Computed values

Crystal, Space group, Method, Result
AsCr₂HK₂O₁₀, P3₂21, DFT-r2SCAN, modulus of the hydrogen nuclear quadrupole coupling e²Qq/h 0.042 MHz; frequency of the uppermost H NQR line 0.035 MHz; Vzz(As) -8.23 ×10²¹ V/m²; EFG asymmetry (As) 0.39; modulus of the arsenic nuclear quadrupole coupling e²Qq/h 61.9 MHz; frequency of the uppermost As NQR line 31.7 MHz
La3RuAl3Sn2, P-62m, DFT-r2SCAN, 3p-projected electron count per Al site in the occupied bands 2.0; centre of gravity of the occupied Al 3p states with respect to the Fermi energy -2.81 eV; 5s-projected electron count per Sn site in the occupied bands 1.3; centre of gravity of the occupied Sn 5s states with respect to the Fermi energy -7.35 eV; 5p-projected electron count per Sn site in the occupied bands 2.8; centre of gravity of the occupied Sn 5p states with respect to the Fermi energy -2.04 eV
C₃₀H₄₀CoN₆, P1̄, r2SCAN+rVV10, formation energy from the elements -0.08 eV per atom
CoNa₂O₄Pd, P2/m, r2SCAN+U, hole effective mass along the a axis 1.2 m_e; hole mass along the b-axis 2.1 m_e; effective hole mass along the ab-plane normal 24 m_e